First-principles data

Task: estimate the a calculation of effective masses (r2SCAN on HSE06's structure, without spin-orbit coupling) result for KBiO2 (space group #15).
Answer: mean hole mass in r2SCAN 1.50 mₑ, density-of-states mass of the electrons 0.77 mₑ, electron mass in the lightest direction 0.51 mₑ, electron mass in the heaviest direction 1.56 mₑ, electrons' distance to the next band at their edge 1.62 eV and density-of-states mass of the holes 1.95 mₑ

Task: estimate the DFT-r2SCAN result for CaMgZn4As4 (space group #164).
Answer: energy of formation -0.62 eV per atom

Task: estimate the r2SCAN+rVV10 result for RbSnBr3 (space group Imma) (remark: without LO-TO splitting).
Answer: top optical phonon 154 cm⁻¹

Task: estimate the DFT-PBEsol result for TiMnCo3Ge (space group #156).
Answer: phonon-limited resistivity at 300 K along the best direction 35.12 μΩ cm, mean spin polarisation of a current that phonons alone scatter 100 %, size of the mean spin polarisation of a current that phonons alone scatter 100 % and largest spin polarisation along any direction of a current that phonons alone scatter 100 %